DFT results

With RPBE on rescaled r²SCAN geometries, we obtain for the N-N pair (interstitial N) in copper (Fm-3m, #225) (108-site supercell, 2.74 Å apart, sharing 2 host neighbours, each N beside 6 Cu) (remark: not checked against measurements) a binding energy (positive if they attract) of -0.244 eV.